Relaxed structures from a DFT study of a neutral Sb atom on Ge's site in clean Ge(001)-2×1, strained by −3.0% in its plane

They can include metastable forms and reference structures, such as a clean host or a free molecule. Learned potentials proposed many of the starting structures, and made any amorphous part.

A slab (Ge111H16Sb), relaxed in r2SCAN+rVV10 with the first 32 atoms held:
128
Lattice="10.975 0 0 0 10.975 0 0 0 32.5" pbc="T T F"
H 3.304 0.56 6
H 8.791 0.56 6
H 4.928 2.184 6
H 10.415 2.184 6
H 0.56 3.304 6
H 6.047 3.304 6
H 2.184 4.928 6
H 7.671 4.928 6
H 3.304 6.047 6
H 8.791 6.047 6
H 4.928 7.671 6
H 10.415 7.671 6
H 0.56 8.791 6
H 6.047 8.791 6
H 2.184 10.415 6
H 7.671 10.415 6
Ge 4.116 1.372 7.026
Ge 9.603 1.372 7.026
Ge 1.372 4.116 7.026
Ge 6.859 4.116 7.026
Ge 4.116 6.859 7.026
Ge 9.603 6.859 7.026
Ge 1.372 9.603 7.026
Ge 6.859 9.603 7.026
Ge 0 0 8.47
Ge 5.487 0 8.47
Ge 2.744 2.744 8.47
Ge 8.231 2.744 8.47
Ge 0 5.487 8.47
Ge 5.487 5.487 8.47
Ge 2.744 8.231 8.47
Ge 8.231 8.231 8.47
Ge 1.372 1.372 9.904
Ge 6.859 1.372 9.911
Ge 4.116 4.116 9.911
Ge 9.604 4.115 9.903
Ge 1.372 6.859 9.911
Ge 6.858 6.86 9.903
Ge 4.116 9.603 9.904
Ge 9.603 9.603 9.911
Ge 2.744 0 11.341
Ge 0 2.744 11.343
Ge 8.231 5.487 11.338
Ge 5.487 8.232 11.343
Ge 8.231 0 11.355
Ge 5.487 2.744 11.356
Ge 2.744 5.487 11.355
Ge 0 8.231 11.356
Ge 4.109 1.366 12.791
Ge 9.608 1.377 12.792
Ge 1.368 4.109 12.792
Ge 6.867 4.122 12.789
Ge 4.119 6.866 12.792
Ge 9.595 6.853 12.789
Ge 1.378 9.609 12.791
Ge 6.854 9.598 12.792
Ge 0.008 0.007 14.234
Ge 2.734 2.732 14.238
Ge 8.241 2.756 14.235
Ge 5.495 5.495 14.232
Ge 10.966 5.48 14.231
Ge 2.753 8.243 14.238
Ge 8.22 8.219 14.235
Ge 5.479 10.968 14.234
Ge 1.369 1.368 15.705
Ge 6.858 1.377 15.652
Ge 4.119 4.114 15.653
Ge 9.609 4.116 15.703
Ge 1.368 6.861 15.653
Ge 6.853 6.859 15.704
Ge 4.118 9.607 15.705
Ge 9.604 9.598 15.652
Ge 8.231 0 17.078
Ge 5.485 2.742 17.093
Ge 2.743 5.488 17.079
Ge 0.001 8.234 17.093
Ge 2.743 0 17.161
Ge 0.001 2.742 17.161
Ge 8.231 5.488 17.151
Ge 5.486 8.233 17.161
Ge 9.578 1.337 18.564
Ge 4.135 1.399 18.576
Ge 1.415 4.131 18.564
Ge 6.842 4.09 18.565
Ge 4.072 6.844 18.564
Ge 9.62 6.886 18.565
Ge 1.352 9.576 18.576
Ge 6.884 9.638 18.564
Ge 5.512 0.03 20.015
Ge 8.171 2.672 20.013
Ge 2.791 2.784 20.038
Ge 5.436 5.445 19.988
Ge 0.052 5.531 19.987
Ge 2.697 8.191 20.038
Ge 8.291 8.303 20.013
Ge 10.95 10.946 20.015
Ge 9.697 4.017 21.294
Ge 6.766 6.958 21.295
Ge 1.383 1.364 21.379
Ge 4.105 9.612 21.379
Ge 6.842 1.35 21.578
Ge 4.134 4.134 21.574
Ge 1.354 6.842 21.574
Ge 9.621 9.626 21.578
Ge 2.744 0 22.809
Ge 0.029 2.715 22.829
Sb 8.232 5.488 22.841
Ge 5.458 8.261 22.829
Ge 2.744 5.488 23.048
Ge 8.231 0 23.059
Ge 5.475 2.732 23.057
Ge 0.012 8.244 23.057
Ge 3.955 1.409 24.421
Ge 9.573 1.506 24.427
Ge 1.419 3.971 24.418
Ge 4.069 7.004 24.418
Ge 6.891 9.469 24.428
Ge 1.533 9.566 24.422
Ge 6.915 3.994 24.594
Ge 9.548 6.98 24.594
Ge 0.703 0.687 25.233
Ge 4.785 10.289 25.232
Ge 10.31 4.794 25.264
Ge 6.153 6.181 25.265
Ge 2.356 2.361 26.087
Ge 8.677 3.101 26.133
Ge 7.786 7.873 26.134
Ge 3.133 8.615 26.087

A slab (Ge111H16Sb), relaxed in r2SCAN+rVV10 with the first 32 atoms held:
128
Lattice="10.975 0 0 0 10.975 0 0 0 32.5" pbc="T T F"
H 3.304 0.56 6
H 8.791 0.56 6
H 4.928 2.184 6
H 10.415 2.184 6
H 0.56 3.304 6
H 6.047 3.304 6
H 2.184 4.928 6
H 7.671 4.928 6
H 3.304 6.047 6
H 8.791 6.047 6
H 4.928 7.671 6
H 10.415 7.671 6
H 0.56 8.791 6
H 6.047 8.791 6
H 2.184 10.415 6
H 7.671 10.415 6
Ge 4.116 1.372 7.026
Ge 9.603 1.372 7.026
Ge 1.372 4.116 7.026
Ge 6.859 4.116 7.026
Ge 4.116 6.859 7.026
Ge 9.603 6.859 7.026
Ge 1.372 9.603 7.026
Ge 6.859 9.603 7.026
Ge 0 0 8.47
Ge 5.487 0 8.47
Ge 2.744 2.744 8.47
Ge 8.231 2.744 8.47
Ge 0 5.487 8.47
Ge 5.487 5.487 8.47
Ge 2.744 8.231 8.47
Ge 8.231 8.231 8.47
Ge 1.372 1.372 9.904
Ge 6.859 1.372 9.911
Ge 4.116 4.115 9.911
Ge 9.604 4.115 9.903
Ge 1.372 6.86 9.911
Ge 6.859 6.86 9.903
Ge 4.116 9.603 9.904
Ge 9.603 9.603 9.911
Ge 2.744 0 11.341
Ge 0 2.743 11.343
Ge 8.231 5.487 11.338
Ge 5.487 8.232 11.343
Ge 8.231 0 11.355
Ge 5.487 2.744 11.356
Ge 2.744 5.487 11.355
Ge 0 8.231 11.356
Ge 4.11 1.365 12.791
Ge 9.609 1.376 12.792
Ge 1.367 4.11 12.792
Ge 6.866 4.123 12.789
Ge 4.121 6.865 12.792
Ge 9.596 6.852 12.789
Ge 1.377 9.61 12.791
Ge 6.853 9.599 12.792
Ge 0.011 0.01 14.237
Ge 2.737 2.736 14.234
Ge 8.238 2.752 14.231
Ge 5.499 5.498 14.235
Ge 10.963 5.477 14.235
Ge 2.75 8.239 14.234
Ge 8.224 8.223 14.232
Ge 5.476 10.965 14.237
Ge 1.376 1.374 15.705
Ge 6.857 1.376 15.653
Ge 4.12 4.115 15.652
Ge 9.602 4.109 15.703
Ge 1.366 6.861 15.652
Ge 6.859 6.866 15.703
Ge 4.111 9.601 15.705
Ge 9.605 9.6 15.653
Ge 8.231 0 17.079
Ge 5.485 2.742 17.094
Ge 2.743 5.488 17.077
Ge 0.002 8.233 17.094
Ge 2.744 0 17.162
Ge 0.001 2.742 17.161
Ge 8.231 5.488 17.151
Ge 5.485 8.233 17.161
Ge 9.587 1.329 18.564
Ge 4.143 1.392 18.576
Ge 1.407 4.14 18.563
Ge 6.833 4.099 18.565
Ge 4.08 6.835 18.564
Ge 9.629 6.876 18.565
Ge 1.344 9.583 18.576
Ge 6.875 9.646 18.564
Ge 5.528 0.047 20.038
Ge 8.189 2.692 19.987
Ge 2.773 2.769 20.015
Ge 5.416 5.427 20.012
Ge 0.072 5.548 20.012
Ge 2.714 8.207 20.015
Ge 8.273 8.284 19.987
Ge 10.934 10.928 20.038
Ge 9.703 4.021 21.294
Ge 6.759 6.954 21.294
Ge 1.379 1.362 21.379
Ge 4.108 9.614 21.38
Ge 6.878 1.39 21.574
Ge 4.093 4.098 21.577
Ge 1.394 6.877 21.577
Ge 9.585 9.585 21.574
Ge 2.744 0.001 22.808
Ge 0.028 2.715 22.831
Sb 8.231 5.488 22.837
Ge 5.458 8.26 22.831
Ge 8.231 0 23.049
Ge 5.476 2.732 23.057
Ge 2.744 5.487 23.058
Ge 0.012 8.244 23.056
Ge 4.153 1.212 24.421
Ge 9.749 1.323 24.42
Ge 1.238 4.148 24.427
Ge 4.25 6.826 24.428
Ge 6.715 9.651 24.419
Ge 1.336 9.763 24.42
Ge 6.742 4.171 24.591
Ge 9.722 6.804 24.591
Ge 2.059 2.043 25.232
Ge 3.431 8.932 25.231
Ge 8.928 3.409 25.264
Ge 7.536 7.565 25.264
Ge 0.387 0.388 26.088
Ge 10.618 5.045 26.133
Ge 5.846 5.929 26.133
Ge 5.102 10.586 26.087

A slab (Ge111H16Sb), relaxed in r2SCAN+rVV10 with the first 32 atoms held:
128
Lattice="10.975 0 0 0 10.975 0 0 0 32.5" pbc="T T F"
H 3.304 0.56 6
H 8.791 0.56 6
H 4.928 2.184 6
H 10.415 2.184 6
H 0.56 3.304 6
H 6.047 3.304 6
H 2.184 4.928 6
H 7.671 4.928 6
H 3.304 6.047 6
H 8.791 6.047 6
H 4.928 7.671 6
H 10.415 7.671 6
H 0.56 8.791 6
H 6.047 8.791 6
H 2.184 10.415 6
H 7.671 10.415 6
Ge 4.116 1.372 7.026
Ge 9.603 1.372 7.026
Ge 1.372 4.116 7.026
Ge 6.859 4.116 7.026
Ge 4.116 6.859 7.026
Ge 9.603 6.859 7.026
Ge 1.372 9.603 7.026
Ge 6.859 9.603 7.026
Ge 0 0 8.47
Ge 5.487 0 8.47
Ge 2.744 2.744 8.47
Ge 8.231 2.744 8.47
Ge 0 5.487 8.47
Ge 5.487 5.487 8.47
Ge 2.744 8.231 8.47
Ge 8.231 8.231 8.47
Ge 1.372 1.372 9.904
Ge 6.859 1.371 9.911
Ge 4.116 4.116 9.908
Ge 9.603 4.116 9.905
Ge 1.371 6.859 9.911
Ge 6.859 6.859 9.904
Ge 4.116 9.603 9.905
Ge 9.603 9.603 9.91
Ge 2.743 0 11.343
Ge 0 2.743 11.343
Ge 8.231 5.488 11.343
Ge 5.488 8.231 11.343
Ge 8.232 -0.001 11.355
Ge 5.486 2.745 11.353
Ge 2.745 5.486 11.353
Ge -0.001 8.232 11.355
Ge 4.11 1.37 12.79
Ge 9.608 1.376 12.793
Ge 1.37 4.11 12.79
Ge 6.863 4.12 12.79
Ge 4.12 6.863 12.79
Ge 9.597 6.857 12.792
Ge 1.376 9.608 12.793
Ge 6.857 9.597 12.792
Ge 0.005 0.005 14.238
Ge 2.732 2.732 14.238
Ge 8.237 2.752 14.233
Ge 5.496 5.496 14.234
Ge 10.973 5.483 14.229
Ge 2.752 8.237 14.233
Ge 8.223 8.223 14.241
Ge 5.483 10.973 14.229
Ge 1.368 1.368 15.706
Ge 6.863 1.369 15.659
Ge 4.115 4.116 15.654
Ge 9.607 4.119 15.688
Ge 1.368 6.864 15.659
Ge 6.857 6.857 15.706
Ge 4.119 9.607 15.688
Ge 9.603 9.603 15.666
Ge 8.231 0 17.104
Ge 5.488 2.744 17.088
Ge 10.96 2.741 17.15
Ge 2.744 5.488 17.088
Ge 8.248 5.491 17.149
Ge -0.001 8.231 17.103
Ge 5.491 8.248 17.149
Ge 2.741 10.96 17.15
Ge 4.154 1.369 18.553
Ge 9.575 1.352 18.583
Ge 6.873 4.07 18.553
Ge 1.369 4.154 18.553
Ge 4.07 6.873 18.552
Ge 9.622 6.889 18.585
Ge 1.352 9.575 18.583
Ge 6.888 9.622 18.585
Ge 2.697 2.696 19.947
Ge 5.559 5.559 19.919
Ge 5.512 0.017 20.027
Ge 0.017 5.512 20.026
Ge 8.281 8.281 20.048
Ge 10.944 10.944 20.019
Ge 8.198 2.703 20.051
Ge 2.703 8.198 20.051
Ge 1.35 1.351 21.417
Ge 9.603 4.115 21.401
Ge 6.884 6.885 21.424
Ge 4.114 9.603 21.401
Ge 6.865 1.33 21.569
Sb 4.139 4.138 21.591
Ge 1.33 6.865 21.568
Ge 9.624 9.624 21.576
Ge 2.752 -0.001 22.829
Ge 0 2.753 22.829
Ge 8.242 5.482 22.834
Ge 5.481 8.242 22.835
Ge 10.969 8.246 23.068
Ge 8.246 10.969 23.069
Ge 5.585 2.638 23.182
Ge 2.638 5.584 23.181
Ge 9.569 1.524 24.436
Ge 9.461 6.899 24.436
Ge 6.9 9.461 24.437
Ge 1.524 9.567 24.436
Ge 3.951 1.383 24.47
Ge 1.384 3.95 24.47
Ge 7.042 4.092 24.477
Ge 4.092 7.041 24.477
Ge 0.687 0.686 25.247
Ge 10.276 4.807 25.28
Ge 6.183 6.182 25.27
Ge 4.806 10.273 25.279
Ge 2.35 2.349 26.128
Ge 8.638 3.121 26.128
Ge 7.853 7.852 26.096
Ge 3.119 8.635 26.129

A slab (Ge111H16Sb), relaxed in r2SCAN+rVV10 with the first 32 atoms held:
128
Lattice="10.975 0 0 0 10.975 0 0 0 32.5" pbc="T T F"
H 3.304 0.56 6
H 8.791 0.56 6
H 4.928 2.184 6
H 10.415 2.184 6
H 0.56 3.304 6
H 6.047 3.304 6
H 2.184 4.928 6
H 7.671 4.928 6
H 3.304 6.047 6
H 8.791 6.047 6
H 4.928 7.671 6
H 10.415 7.671 6
H 0.56 8.791 6
H 6.047 8.791 6
H 2.184 10.415 6
H 7.671 10.415 6
Ge 4.116 1.372 7.026
Ge 9.603 1.372 7.026
Ge 1.372 4.116 7.026
Ge 6.859 4.116 7.026
Ge 4.116 6.859 7.026
Ge 9.603 6.859 7.026
Ge 1.372 9.603 7.026
Ge 6.859 9.603 7.026
Ge 0 0 8.47
Ge 5.487 0 8.47
Ge 2.744 2.744 8.47
Ge 8.231 2.744 8.47
Ge 0 5.487 8.47
Ge 5.487 5.487 8.47
Ge 2.744 8.231 8.47
Ge 8.231 8.231 8.47
Ge 1.372 1.372 9.904
Ge 6.86 1.372 9.911
Ge 4.115 4.115 9.908
Ge 9.603 4.116 9.905
Ge 1.372 6.86 9.911
Ge 6.859 6.859 9.904
Ge 4.116 9.603 9.905
Ge 9.603 9.603 9.91
Ge 2.743 0 11.343
Ge 0 2.743 11.343
Ge 8.231 5.488 11.343
Ge 5.488 8.231 11.343
Ge 8.232 -0.001 11.355
Ge 5.486 2.745 11.353
Ge 2.745 5.486 11.353
Ge -0.001 8.232 11.355
Ge 4.111 1.368 12.79
Ge 9.609 1.374 12.792
Ge 1.368 4.111 12.79
Ge 6.862 4.122 12.79
Ge 4.121 6.862 12.79
Ge 9.598 6.855 12.793
Ge 1.374 9.609 12.792
Ge 6.855 9.598 12.793
Ge 0.008 0.008 14.241
Ge 2.735 2.735 14.234
Ge 8.233 2.748 14.229
Ge 5.499 5.499 14.238
Ge 10.969 5.479 14.233
Ge 2.748 8.233 14.229
Ge 8.226 8.226 14.238
Ge 5.479 10.969 14.233
Ge 1.374 1.374 15.706
Ge 6.862 1.368 15.659
Ge 4.116 4.116 15.654
Ge 9.599 4.112 15.688
Ge 1.367 6.863 15.659
Ge 6.863 6.863 15.706
Ge 4.112 9.599 15.689
Ge 9.603 9.603 15.666
Ge 8.231 0 17.103
Ge 5.487 2.743 17.088
Ge 10.958 2.74 17.149
Ge 2.743 5.487 17.088
Ge 8.246 5.49 17.15
Ge 0 8.232 17.104
Ge 5.49 8.246 17.15
Ge 2.74 10.958 17.149
Ge 9.584 1.343 18.585
Ge 4.162 1.358 18.552
Ge 6.863 4.077 18.553
Ge 1.358 4.162 18.552
Ge 4.077 6.862 18.553
Ge 9.631 6.879 18.583
Ge 1.343 9.584 18.585
Ge 6.879 9.631 18.583
Ge 2.672 2.673 19.918
Ge 5.535 5.535 19.948
Ge 8.214 2.719 20.027
Ge 2.719 8.214 20.026
Ge 8.262 8.262 20.019
Ge 10.926 10.926 20.048
Ge 5.528 0.033 20.051
Ge 0.033 5.528 20.051
Ge 1.347 1.348 21.423
Ge 9.603 4.117 21.402
Ge 6.88 6.881 21.418
Ge 4.116 9.604 21.401
Ge 6.901 1.366 21.569
Sb 4.093 4.092 21.591
Ge 1.366 6.901 21.568
Ge 9.582 9.583 21.577
Ge 10.964 2.75 22.834
Ge 8.232 5.48 22.829
Ge 5.478 8.232 22.829
Ge 2.749 10.966 22.833
Ge 10.961 8.238 23.068
Ge 8.238 10.961 23.069
Ge 5.594 2.647 23.182
Ge 2.647 5.593 23.182
Ge 9.746 1.332 24.436
Ge 9.64 6.707 24.436
Ge 6.708 9.638 24.436
Ge 1.333 9.746 24.435
Ge 4.14 1.189 24.477
Ge 1.19 4.139 24.477
Ge 6.849 4.281 24.47
Ge 4.281 6.847 24.471
Ge 7.546 7.544 25.247
Ge 2.049 2.048 25.27
Ge 8.933 3.425 25.279
Ge 3.425 8.931 25.279
Ge 0.38 0.379 26.096
Ge 10.572 5.112 26.129
Ge 5.883 5.882 26.128
Ge 5.111 10.569 26.128

A slab (Ge111H16Sb), relaxed in r2SCAN+rVV10 with the first 32 atoms held:
128
Lattice="10.975 0 0 0 10.975 0 0 0 32.5" pbc="T T F"
H 3.304 0.56 6
H 8.791 0.56 6
H 4.928 2.184 6
H 10.415 2.184 6
H 0.56 3.304 6
H 6.047 3.304 6
H 2.184 4.928 6
H 7.671 4.928 6
H 3.304 6.047 6
H 8.791 6.047 6
H 4.928 7.671 6
H 10.415 7.671 6
H 0.56 8.791 6
H 6.047 8.791 6
H 2.184 10.415 6
H 7.671 10.415 6
Ge 4.116 1.372 7.026
Ge 9.603 1.372 7.026
Ge 1.372 4.116 7.026
Ge 6.859 4.116 7.026
Ge 4.116 6.859 7.026
Ge 9.603 6.859 7.026
Ge 1.372 9.603 7.026
Ge 6.859 9.603 7.026
Ge 0 0 8.47
Ge 5.487 0 8.47
Ge 2.744 2.744 8.47
Ge 8.231 2.744 8.47
Ge 0 5.487 8.47
Ge 5.487 5.487 8.47
Ge 2.744 8.231 8.47
Ge 8.231 8.231 8.47
Ge 1.372 1.372 9.903
Ge 6.859 1.372 9.911
Ge 4.116 4.116 9.911
Ge 9.603 4.115 9.904
Ge 1.372 6.859 9.911
Ge 6.859 6.859 9.902
Ge 4.115 9.603 9.904
Ge 9.603 9.603 9.911
Ge 2.743 0.001 11.342
Ge 0.001 2.743 11.342
Ge 8.23 5.489 11.34
Ge 5.489 8.23 11.34
Ge 8.232 0.001 11.356
Ge 5.487 2.744 11.356
Ge 2.744 5.487 11.356
Ge 0.001 8.232 11.356
Ge 4.108 1.368 12.792
Ge 9.61 1.378 12.793
Ge 1.368 4.108 12.792
Ge 6.865 4.122 12.79
Ge 4.122 6.865 12.79
Ge 9.595 6.855 12.79
Ge 1.377 9.61 12.793
Ge 6.855 9.596 12.79
Ge 0.008 0.008 14.237
Ge 2.734 2.734 14.241
Ge 8.243 2.758 14.234
Ge 5.492 5.492 14.235
Ge 10.965 5.48 14.229
Ge 2.758 8.243 14.233
Ge 8.223 8.223 14.238
Ge 5.48 10.966 14.229
Ge 6.86 1.373 15.644
Ge 1.373 6.86 15.643
Ge 1.369 1.369 15.709
Ge 4.115 4.115 15.661
Ge 9.609 4.118 15.705
Ge 6.857 6.857 15.7
Ge 4.117 9.61 15.704
Ge 9.603 9.603 15.661
Ge 8.232 0.013 17.086
Ge 5.487 2.732 17.087
Ge 2.731 5.487 17.086
Ge 0.013 8.233 17.085
Ge 2.746 0.001 17.163
Ge 0.001 2.746 17.164
Ge 8.232 5.49 17.154
Ge 5.49 8.232 17.154
Ge 4.137 1.399 18.579
Ge 9.576 1.354 18.576
Ge 1.399 4.137 18.579
Ge 6.858 4.064 18.558
Ge 4.064 6.858 18.557
Ge 9.648 6.873 18.559
Ge 1.354 9.576 18.576
Ge 6.873 9.648 18.559
Ge 5.379 5.38 19.939
Ge 5.516 0.035 20.026
Ge 8.189 2.692 20.046
Ge 2.784 2.784 20.036
Ge 0.035 5.516 20.025
Ge 2.693 8.189 20.046
Ge 8.367 8.367 19.967
Ge 10.958 10.958 20.009
Ge 1.375 1.375 21.377
Ge 9.632 4.083 21.376
Sb 6.866 6.867 21.444
Ge 4.082 9.632 21.376
Ge 6.844 1.355 21.581
Ge 4.117 4.117 21.589
Ge 1.355 6.844 21.581
Ge 9.651 9.652 21.596
Ge 2.733 0.023 22.815
Ge 0.023 2.733 22.813
Ge 8.364 5.372 22.955
Ge 5.37 8.365 22.956
Ge 8.238 0.016 23.069
Ge 5.496 2.745 23.062
Ge 2.745 5.496 23.062
Ge 0.015 8.238 23.068
Ge 3.966 1.418 24.413
Ge 9.577 1.533 24.429
Ge 1.417 3.965 24.412
Ge 1.532 9.576 24.43
Ge 6.988 4.047 24.491
Ge 9.511 6.92 24.497
Ge 4.047 6.987 24.492
Ge 6.92 9.511 24.498
Ge 0.707 0.706 25.226
Ge 6.178 6.178 25.227
Ge 10.326 4.81 25.29
Ge 4.808 10.324 25.286
Ge 2.372 2.372 26.083
Ge 8.655 3.127 26.122
Ge 7.831 7.831 26.098
Ge 3.126 8.654 26.123

A slab (Ge111H16Sb), relaxed in r2SCAN+rVV10 with the first 32 atoms held:
128
Lattice="10.975 0 0 0 10.975 0 0 0 32.5" pbc="T T F"
H 3.304 0.56 6
H 8.791 0.56 6
H 4.928 2.184 6
H 10.415 2.184 6
H 0.56 3.304 6
H 6.047 3.304 6
H 2.184 4.928 6
H 7.671 4.928 6
H 3.304 6.047 6
H 8.791 6.047 6
H 4.928 7.671 6
H 10.415 7.671 6
H 0.56 8.791 6
H 6.047 8.791 6
H 2.184 10.415 6
H 7.671 10.415 6
Ge 4.116 1.372 7.026
Ge 9.603 1.372 7.026
Ge 1.372 4.116 7.026
Ge 6.859 4.116 7.026
Ge 4.116 6.859 7.026
Ge 9.603 6.859 7.026
Ge 1.372 9.603 7.026
Ge 6.859 9.603 7.026
Ge 0 0 8.47
Ge 5.487 0 8.47
Ge 2.744 2.744 8.47
Ge 8.231 2.744 8.47
Ge 0 5.487 8.47
Ge 5.487 5.487 8.47
Ge 2.744 8.231 8.47
Ge 8.231 8.231 8.47
Ge 1.372 1.372 9.903
Ge 6.859 1.372 9.911
Ge 4.115 4.115 9.911
Ge 9.603 4.115 9.904
Ge 1.372 6.859 9.911
Ge 6.859 6.859 9.902
Ge 4.115 9.603 9.904
Ge 9.603 9.603 9.911
Ge 2.743 0.001 11.342
Ge 0.001 2.743 11.342
Ge 8.23 5.489 11.34
Ge 5.489 8.23 11.34
Ge 8.232 0 11.356
Ge 5.487 2.743 11.356
Ge 2.743 5.487 11.356
Ge 0 8.232 11.356
Ge 4.109 1.366 12.793
Ge 9.61 1.376 12.792
Ge 1.366 4.109 12.793
Ge 6.863 4.123 12.79
Ge 4.123 6.863 12.79
Ge 9.596 6.854 12.79
Ge 1.376 9.611 12.792
Ge 6.854 9.596 12.79
Ge 0.01 0.01 14.241
Ge 2.736 2.736 14.237
Ge 8.239 2.753 14.229
Ge 5.495 5.495 14.238
Ge 10.96 5.475 14.233
Ge 2.753 8.239 14.229
Ge 8.226 8.226 14.235
Ge 5.475 10.961 14.234
Ge 6.858 1.371 15.644
Ge 1.37 6.859 15.643
Ge 1.374 1.374 15.709
Ge 4.115 4.116 15.661
Ge 9.601 4.109 15.704
Ge 6.862 6.862 15.7
Ge 4.109 9.601 15.705
Ge 9.603 9.604 15.662
Ge 8.231 0.012 17.087
Ge 5.486 2.731 17.086
Ge 2.73 5.486 17.085
Ge 0.012 8.232 17.087
Ge 10.973 2.742 17.164
Ge 8.228 5.487 17.154
Ge 5.487 8.229 17.154
Ge 2.742 10.973 17.163
Ge 9.581 1.344 18.579
Ge 4.143 1.389 18.576
Ge 1.389 4.143 18.576
Ge 6.846 4.071 18.559
Ge 4.071 6.846 18.559
Ge 9.654 6.86 18.557
Ge 1.344 9.582 18.579
Ge 6.861 9.654 18.557
Ge 8.339 8.339 19.939
Ge 5.53 0.051 20.046
Ge 8.203 2.709 20.025
Ge 2.76 2.761 20.009
Ge 5.352 5.352 19.967
Ge 0.051 5.53 20.046
Ge 2.709 8.203 20.025
Ge 10.935 10.935 20.036
Ge 1.368 1.369 21.377
Ge 9.636 4.087 21.376
Sb 6.852 6.852 21.444
Ge 4.086 9.636 21.376
Ge 6.875 1.389 21.581
Ge 4.067 4.067 21.596
Ge 1.389 6.875 21.581
Ge 9.602 9.602 21.589
Ge 2.721 0.011 22.813
Ge 0.01 2.722 22.814
Ge 8.348 5.355 22.956
Ge 5.354 8.348 22.956
Ge 8.223 -0.001 23.062
Ge 5.481 2.729 23.068
Ge 2.729 5.48 23.068
Ge -0.001 8.223 23.062
Ge 4.143 1.211 24.43
Ge 9.754 1.327 24.413
Ge 1.212 4.142 24.43
Ge 1.327 9.753 24.412
Ge 6.8 4.208 24.498
Ge 9.672 6.731 24.492
Ge 4.208 6.798 24.498
Ge 6.732 9.671 24.492
Ge 2.038 2.037 25.226
Ge 7.541 7.54 25.227
Ge 8.911 3.394 25.289
Ge 3.394 8.909 25.287
Ge 0.372 0.371 26.083
Ge 10.594 5.065 26.123
Ge 5.888 5.887 26.098
Ge 5.065 10.592 26.122

A slab (Ge111H16Sb), relaxed in r2SCAN+rVV10 with the first 32 atoms held:
128
Lattice="10.975 0 0 0 10.975 0 0 0 32.5" pbc="T T F"
H 3.304 0.56 6
H 8.791 0.56 6
H 4.928 2.184 6
H 10.415 2.184 6
H 0.56 3.304 6
H 6.047 3.304 6
H 2.184 4.928 6
H 7.671 4.928 6
H 3.304 6.047 6
H 8.791 6.047 6
H 4.928 7.671 6
H 10.415 7.671 6
H 0.56 8.791 6
H 6.047 8.791 6
H 2.184 10.415 6
H 7.671 10.415 6
Ge 4.116 1.372 7.026
Ge 9.603 1.372 7.026
Ge 1.372 4.116 7.026
Ge 6.859 4.116 7.026
Ge 4.116 6.859 7.026
Ge 9.603 6.859 7.026
Ge 1.372 9.603 7.026
Ge 6.859 9.603 7.026
Ge 0 0 8.47
Ge 5.487 0 8.47
Ge 2.744 2.744 8.47
Ge 8.231 2.744 8.47
Ge 0 5.487 8.47
Ge 5.487 5.487 8.47
Ge 2.744 8.231 8.47
Ge 8.231 8.231 8.47
Ge 1.373 1.371 9.905
Ge 6.859 1.373 9.91
Ge 4.116 4.115 9.909
Ge 9.602 4.116 9.903
Ge 1.371 6.86 9.911
Ge 6.86 6.858 9.904
Ge 4.114 9.604 9.905
Ge 9.604 9.603 9.911
Ge 10.972 2.742 11.34
Ge 8.234 5.49 11.344
Ge 5.486 8.228 11.34
Ge 2.743 10.973 11.346
Ge 8.233 0.003 11.352
Ge 5.485 2.742 11.355
Ge 2.747 5.489 11.352
Ge 0.001 8.233 11.358
Ge 4.11 1.367 12.796
Ge 9.611 1.374 12.794
Ge 1.367 4.11 12.781
Ge 6.865 4.12 12.789
Ge 4.117 6.868 12.794
Ge 9.6 6.856 12.796
Ge 1.377 9.608 12.8
Ge 6.855 9.598 12.781
Ge 0.006 0.006 14.245
Ge 2.719 2.729 14.232
Ge 8.241 2.755 14.233
Ge 0.01 5.487 14.23
Ge 5.494 5.493 14.231
Ge 2.754 8.241 14.247
Ge 8.226 8.237 14.232
Ge 5.478 10.954 14.23
Ge 6.88 1.343 15.643
Ge 4.085 4.132 15.643
Ge 1.368 1.366 15.717
Ge 9.637 4.101 15.687
Ge 1.375 6.862 15.673
Ge 6.838 6.887 15.687
Ge 4.117 9.605 15.716
Ge 9.604 9.603 15.673
Ge 5.392 2.647 17.018
Ge 2.737 5.486 17.119
Ge 8.327 5.583 17.078
Ge 0.01 8.241 17.111
Ge 8.231 10.967 17.118
Ge 0.008 2.743 17.18
Ge 5.487 8.239 17.18
Ge 2.735 10.965 17.174
Ge 9.603 1.328 18.588
Ge 4.11 1.372 18.616
Ge 1.398 4.134 18.6
Sb 6.841 4.09 18.607
Ge 4.065 6.865 18.588
Ge 9.649 6.911 18.617
Ge 1.353 9.577 18.602
Ge 6.885 9.622 18.601
Ge 5.51 0.013 20.044
Ge 0.03 5.507 20.043
Ge 2.78 2.789 20.063
Ge 2.69 8.197 20.072
Ge 8.274 8.284 20.064
Ge 10.964 10.944 20.05
Ge 8.287 2.599 20.174
Ge 5.37 5.569 20.154
Ge 1.376 1.376 21.419
Ge 4.108 9.6 21.422
Ge 9.629 4.13 21.454
Ge 6.884 6.899 21.459
Ge 6.817 1.313 21.635
Ge 4.102 4.117 21.631
Ge 1.349 6.837 21.599
Ge 9.626 9.622 21.599
Ge 2.741 0.002 22.842
Ge 0.017 2.738 22.863
Ge 8.226 5.482 22.864
Ge 5.481 8.252 22.868
Ge 5.483 2.741 23.095
Ge 2.724 5.49 23.101
Ge 10.972 8.226 23.081
Ge 8.237 10.956 23.1
Ge 1.518 9.56 24.442
Ge 3.962 1.404 24.452
Ge 9.565 1.515 24.453
Ge 1.412 3.966 24.476
Ge 7 4.069 24.462
Ge 9.461 6.895 24.458
Ge 4.071 7.006 24.454
Ge 6.904 9.455 24.482
Ge 0.687 0.679 25.256
Ge 10.282 4.791 25.261
Ge 6.167 6.17 25.257
Ge 4.803 10.289 25.267
Ge 2.354 2.339 26.124
Ge 8.618 3.124 26.116
Ge 7.839 7.821 26.123
Ge 3.129 8.625 26.111
